DFT results

When W$_2$Nb$_2$S$_4$TeSe$_3$ (No. 6) is calculated with LDA (remark: doubtful: it includes the strain energy of another functional's geometry), the alloy formation enthalpy from the R3m parent compounds WNbS$_2$Se$_2$ and WNbS$_2$Te$_2$ is -3.960 meV atom⁻¹.
We ran r²SCAN+rVV10 on WNbS$_2$TeSe (No. 6) (remark: doubtful: the cell and its end members may not have kept one structure) and found that its alloy formation enthalpy from the R3m parent compounds WNbS$_2$Se$_2$ and WNbS$_2$Te$_2$ is -4.663 meV atom⁻¹.